First-principles data

Ni2FeCa4C5 (C2/m, #12)
functional: DFT (PBEsol)
remark: not the ground state
average distance between Ni and its 2 nearest neighbours: 1.802 Å

SnPt5 (C2/m, #12), (100) slab, 16.7 Å thin film
functional: optPBE-vdW
density of states N(E) averaged over approximately E_F ± 0.2 eV: 0.966 states/eV per atom

La3CrAl3Ge2 (P-62m)
functional: rMS-RPBEl
magnetization M: 0.3 μB/atom

Al2PAs (I-42d), (110) surface, 3.9 Å film
functional: HISS
valence band maximum below the vacuum level: 6.7 eV

GaNiTa (P-62m, #189), (10-10) slab, 21.7 Å thin film
functional: r2SCAN meta-GGA
γ_surf: 2.7 J m-2

ordered BaSbAs1.5P0.5 (P1, #1)
functional: MACE-MPA-0 (machine-learned potential)
ΔE_f: -0.6 eV per atom

AlB2-type YB2, (10-11) slab, 11.4 Å thin film
functional: r²SCAN+D3(BJ)
density of states N(E) averaged over approximately E_F ± 0.2 eV: 0.339 states/eV per atom

AlNiPt2Co2 (C2/m, #12), (010) slab, 7.4 Å thin film
functional: HSE06 hybrid DFT
remark: doubtful: it includes the strain energy of another functional's geometry
γ_surf: 1.7 J m-2

ordered In0.5Al0.5P0.5Sb0.5 (P3m1, #156), neutral antimony on the indium site, 36-atom cell, chemical potentials of the pure elements
functional: HSE06 hybrid DFT
remark: doubtful: it includes the strain energy of another functional's geometry
E_f: 1.5 eV

Ga5N2P2Sb (Cm, #8), neutral phosphorus vacancy (site 2 of 2), 30-site supercell
functional: DFT-LDA
density of states N(E) averaged over approximately E_F ± 0.4 eV: 0.202 states/eV per atom

Sn4Ag3AuBa2 (P-4m2, #115), substitutional indium on the gold site, 1 in every 4 substituted
functional: r²SCAN+SOC
density of states N(E) averaged over approximately E_F ± 0.4 eV: 0.435 states/eV per atom

Ca2Pt7GaP3 (I-4m2), neutral Pt vacancy (site 1 of 4), 26-atom cell, from the pure elements
functional: HSE06 hybrid DFT
remark: doubtful: it includes the strain energy of another functional's geometry
E_f: 1.5 eV